Computed values

According to harmonic transition-state theory on rev-vdW-DF2, the elementary step SiHI2* + * → SiHI* + I* on Mo(321) (remark: this method missed its lab check on barriers; no saddle, as the path falls straight to the products; a reactant or product has no intact minimum; further bonds break past the saddle) has a log10 of the backward rate constant in s⁻¹ (300 °C, per site at unit coverages) of 13.1.

At the harmonic transition-state theory on rev-vdW-DF2 level, the reaction Si2H6* → 2 SiH3* on Ru(0001) precovered with 11.8 Si per nm² (1.02 nm² cell) (remark: this method missed its lab check on clean surfaces' barriers; the surface itself rearranges; the layer rearranges into a lower form than its reference; the layer has a lower arrangement that the search missed; a lower path, on which other bonds change too, may exist) shows a log10 of the backward rate constant in s⁻¹ (300 °C, per site at unit coverages) of -8.7.

At the harmonic transition-state theory on r2SCAN+rVV10//rev-vdW-DF2 level, the reaction MoCl5* + SiCl3* → MoCl4* + SiCl4* on the Si-terminated Mo3Si(110) surface (remark: the same calculation in rev-vdW-DF2 missed its lab check on barriers; a lower minimum than the products' lies just after the saddle) shows a log10 of the backward rate constant in s⁻¹ (300 °C, per site at unit coverages) of 12.1.

At the harmonic transition-state theory on optB88-vdW//rev-vdW-DF2 level, the reaction TiCpCl3* + SiH3* → TiCpCl2* + SiH3Cl* on Si-terminated C54-TiSi2(111) (remark: the same calculation in rev-vdW-DF2 missed its lab check on barriers; a pose with a barely broken bond is lower; only an estimate, as no saddle converged) shows a log10 of the backward rate constant in s⁻¹ (300 °C, per site at unit coverages) of 6.9.

At the harmonic transition-state theory on optB88-vdW//rev-vdW-DF2 level, the reaction cyclo[CH2CH2CH2CHCH]* → cyclo[CH2CH2CHCHCH]* + H* on Al-terminated Al3Ta(110) (remark: the same calculation in rev-vdW-DF2 missed its lab check on barriers; a lower minimum than the products' lies just after the saddle) shows a log10 of the backward rate constant in s⁻¹ (300 °C, per site at unit coverages) of 4.6.

According to harmonic transition-state theory on RPBE//rev-vdW-DF2, the reaction CH3CH2CH2CH3* → CH3CH2CH2CH2* + H* on W(110) has a log10 of the backward rate constant in s⁻¹ (300 °C, per site at unit coverages) of 1.5 and a log10 of the reaction probability per collision from the gas (300 °C) of -13.3.

At the harmonic transition-state theory on rev-vdW-DF2 level, the reaction SiF3* → SiF2* + F* on Si-terminated TaSi2(10-12) (remark: this method missed its lab check on barriers; a lower minimum than the products' lies just after the saddle) shows a log10 of the backward rate constant in s⁻¹ (300 °C, per site at unit coverages) of 13.1.

According to harmonic transition-state theory on RPBE//rev-vdW-DF2, the elementary step SiHF3* + * → SiHF2* + F* on Ir(211) (remark: it probably has a faster way to split; DFT didn't follow the whole path) has a log10 of the backward rate constant in s⁻¹ (300 °C, per site at unit coverages) of 5.1 and a log10 of the reaction probability per collision from the gas (300 °C) of -13.3.

At the harmonic transition-state theory on optB88-vdW//rev-vdW-DF2 level, the reaction Ti(N(CH3)2)2* + H* → Ti(N(CH3)2)* + HN(CH3)2* on Al-terminated Al3Ti(110) (remark: the same calculation in rev-vdW-DF2 missed its lab check on barriers; the program warned about an electronic state; the saddle is only one stage's, and another may be higher; DFT didn't follow the whole path) shows a log10 of the backward rate constant in s⁻¹ (300 °C, per site at unit coverages) of 8.1.

At the harmonic transition-state theory on r2SCAN+rVV10//rev-vdW-DF2 level, the reaction between surface-bound MoCl2 and one hydrogen adatom that leaves MoCl and HCl adsorbed on the Si-terminated (10-11) face of hexagonal MoSi2 (remark: the same calculation in rev-vdW-DF2 missed its lab check on barriers; the saddle is only one stage's, and another may be higher; the path may not begin at the reactant's pose; DFT didn't follow the whole path) shows a log10 of the backward rate constant in s⁻¹ (300 °C, per site at unit coverages) of 11.3.

At the harmonic transition-state theory on RPBE//rev-vdW-DF2 level, the reaction SiBr3CH3* → SiBr2CH3* + Br* on Si-terminated TiSi(210) (axes b < c < a) shows a log10 of the backward rate constant in s⁻¹ (300 °C, per site at unit coverages) of -1.0 and a log10 of the reaction probability per collision from the gas (300 °C) of -9.1.

According to harmonic transition-state theory on rev-vdW-DF2, the reaction of adsorbed NH3 with adsorbed Cl to produce adsorbed NH2 and HCl on the Mo/N-terminated (001) surface of β-Mo2N (remark: this method missed its lab check on barriers) has a log10 of the backward rate constant in s⁻¹ (300 °C, per site at unit coverages) of 11.9.

At the harmonic transition-state theory on r2SCAN+rVV10//rev-vdW-DF2 level, scission of CH3O* into CH3* and O* on γ-TiAl(110) terminated by Al (remark: the same calculation in rev-vdW-DF2 missed its lab check on barriers; the energy of spin polarization is rev-vdW-DF2's; the program warned about an electronic state; a lower minimum than the products' lies just after the saddle; the slab's lower magnetic state isn't used) shows a log10 of the backward rate constant in s⁻¹ (300 °C, per site at unit coverages) of -8.7.

According to harmonic transition-state theory on r2SCAN+rVV10//rev-vdW-DF2, the reaction WF6* + Si* → WF5* + SiF* on Si-terminated tetragonal WSi2(112) (remark: the same calculation in rev-vdW-DF2 missed its lab check on barriers; the surface itself rearranges; DFT didn't follow the whole path) has a log10 of the backward rate constant in s⁻¹ (300 °C, per site at unit coverages) of -4.3.

At the harmonic transition-state theory on optB88-vdW//rev-vdW-DF2 level, the surface reaction AlH(N(CH3)3)(ads) → Al(N(CH3)3)(ads) + H(ads) on Rh(111) (remark: the same calculation in rev-vdW-DF2 missed its lab check on barriers) shows a log10 of the backward rate constant in s⁻¹ (300 °C, per site at unit coverages) of 12.6.

At the harmonic transition-state theory on optB88-vdW//rev-vdW-DF2 level, the reaction cyclo[CH(SiH)CHCHCHCH]* → cyclo[CH(Si)CHCHCHCH]* + H* on Ni/Si-terminated NiSi(010) (axes b < a < c) (remark: the same calculation in rev-vdW-DF2 missed its lab check on barriers; a lower minimum than the products' lies just after the saddle) shows a log10 of the backward rate constant in s⁻¹ (300 °C, per site at unit coverages) of 11.1.